Simulation summary

Q: What does r2SCAN+rVV10 give for the etch step (*Ge)2(*GeCl)SiCl + Cl2(g) → (*Ge)2SiCl2 + *GeCl2 (Cl2 breaking the Si-Ge dimer bond; Ge in place of three of the site's Si neighbours) on Si(100)-(2×1):Cl with one Cl on each dimer atom (1.18 nm^2 surface supercell) (remark: not checked against measurements)?
A: The adsorption energy before reaction (negative if bound) is -0.18 eV, the reaction energy (from the separated reactants to the product) is -1.40 eV and the reaction energy (from the separated reactants to the product, at the best site found) is -1.47 eV.

Task: estimate the ωB97M-V//r2SCAN+rVV10 result for the reaction O-SiMe3* + AlMe2(OiPr) → O-AlMe(OiPr)* + SiMe4 (inhibitor's displacement; following O-H* + SiMe3(NMe2) → O-SiMe3* + HNMe2; the grafted Si is bonded to one O of the surface) on alpha-cristobalite SiO2 (101) surface, single silanol coverage 4.9 /nm² (periodic surface cell, 1.63 nm²) (remark: not checked against measurements).
Answer: adsorption energy before reaction (negative if bound) -1.55 eV, reaction energy (from the separated reactants to the separated products) -1.22 eV, reaction energy (from the separated reactants to the separated products, at the best site found) -1.52 eV, reaction energy (from the separated reactants to the adsorbed products, before desorption) -1.74 eV and desorption energy of the gaseous product 0.51 eV